Calculated properties

r2SCAN+rVV10 on rescaled rev-vdW-DF2 geometries run on Ru_Ti in TiSi2(111) (C54 phase, Si-terminated, site depth 1.8 Å), unit cell with a < b < c (remark: the same calculation in rev-vdW-DF2 missed its lab check on pure metals; the clean surface is partly reconstructed) finished: substitution energy (Ru taken from solid Ru, Ti returned to solid Ti) = 0.83 eV, segregation energy (from the like site 4.7 Å deep, negative if this site is favored) = 0.12 eV
r2SCAN+rVV10 on rescaled rev-vdW-DF2 geometries run on Ti in place of one Cu atom in the top plane of the Cu(100) surface (remark: the same calculation in rev-vdW-DF2 missed its lab check on pure metals; magnetic, but relaxed without spin) finished: substitution energy (Ti taken from solid Ti, Cu returned to solid Cu) = 0.60 eV, segregation energy (from the like site 5.4 Å deep, negative if this site is favored) = 0.43 eV
RPBE on rescaled rev-vdW-DF2 geometries run on substitutional Hf atom in the top layer of Ir(100) (remark: the same calculation in rev-vdW-DF2 missed its lab check on pure metals; the real surface reconstructs, unlike this one) finished: substitution energy (Hf taken from solid Hf, Ir returned to solid Ir) = -2.60 eV, segregation energy (from the like site 3.8 Å deep, negative if this site is favored) = -0.47 eV
rev-vdW-DF2 run on P substituting for one Rh atom at a depth of 5.2 Å in Rh(110) (remark: this method missed its lab check on pure metals) finished: substitution energy (P taken from gaseous PH3 minus 3/2 H2, Rh returned to solid Rh) = -0.58 eV